First-principles data

Li substituting for Au in Zr3Au2Al (Fd-3m) (1 in 8) was studied in r²SCAN+D3(BJ) (remark: doubtful: the moment doesn't fit the electron count, so bands are partly filled on this k-mesh), where its theoretical energy gap between occupied and unoccupied states equals 0.000 eV.
ordered W0.5Mo0.5O2 (P-6m2, hexagonal) (biaxially strained by +2% in the (0001) plane) was studied in r²SCAN, where its theoretical energy gap between occupied and unoccupied states equals 0.105 eV.